Computed values

Calculations on B1 zinc oxide (temperature: 300, bands: hse06, carriers: electrons, doping: 19) with r²SCAN's bands fitted to HSE06's (without spin-orbit coupling) yield a HSE06 band gap of the band structure used of 2.74 eV.